When the HfTe(114) surface (space group #109) is calculated with r²SCAN+rVV10, the specific surface energy is 1.36 J m⁻².

We ran HSE06 with spin-orbit coupling where it matters, averaged at 300 K, over all directions on Be4TeSe3 (space group Pmn21) (carriers: holes) and found that its average effective mass of holes with the HSE06 hybrid functional is 0.51 m₀.

We ran r²SCAN+rVV10 on Ba2La2GeSe3 (space group Pmma) and found that its bulk modulus B is 51 GPa.

When Mg35Se (space group #8) is calculated with r²SCAN, the crystal density is 1.90 g/cm3, the formation energy with respect to competing phases is 63 meV per atom, the atomization energy per atom is 1.76 eV per atom and the density of states at the Fermi energy is 0.39 per eV per atom.

We ran the study of adsorption in HSE06+D4 (starting from r²SCAN's structures) on the Sr3Ga2O6(001) surface (space group #139) (slab: large) and found that its energy of adsorption of CO from the D4-corrected HSE06 hybrid functional is -0.26 eV.

When KPt2Ge (space group #140) is calculated with r²SCAN, the formation energy is -0.28 eV per atom.

When NiV11O18 (space group #1) is calculated with r²SCAN (remark: the magnetic order is undecided), the largest atomic magnetic moment is 1.51 μB, the volume magnetization μ_0M is 0.74 T, the magnitude of the spin polarisation P at the Fermi energy is 100 % and the magnetic energy difference ΔE = E_other − E_FM (lowest-energy other order) is -18 meV per magnetic atom.

When the (001) surface of Ba2HgSe2 (space group P42/mcm) is calculated with r²SCAN+rVV10, the specific surface energy is 0.22 J m⁻².

When IrSb3 (Im-3) is measured, the bulk modulus is 105 GPa (skutterudite). When skutterudite IrSb3 is calculated with r²SCAN+rVV10, the bulk modulus B is 112 GPa.

We ran RPBE on the Ba32Ga12O(001) surface (space group #2) (remark: relaxed again to a volume 12% larger than its try's) and found that its RPBE adsorption energy of N is -1.22 eV.

We ran r²SCAN on the filled skutterudite KRu4Sb12(310) surface and found that its specific surface energy is 0.83 J m⁻².

When CaCeAlSiO6 (space group #146) is calculated with r²SCAN+U (remark: the magnetic order is undecided), the net spin moment is 0.10 μ_B/atom.

We ran r²SCAN+U on the NiAl2GeO6(0001) surface (space group #164) and found that its specific surface energy is 1.31 J m⁻².

We ran r²SCAN on Ba8Y4Cu12O25 (space group #65) and found that its crystal density is 6.20 g/cm3, its formation energy with respect to competing phases is 2 meV per atom, its atomization energy per atom is 5.18 eV per atom and its density of states at the Fermi energy is 0.19 per eV per atom.

Experiment gives SiC (α (mainly 6H), P63mc) a band gap of 2.86 eV (298 K). We ran GW (G0W0@r²SCAN) on SiC (space group P42/mnm) and found that its calculated energy band gap is 3.29 eV.

We ran r²SCAN on Cs16Ag7BiIn8Cl48 (space group #225) and found that its calculated energy band gap is 0.00 eV.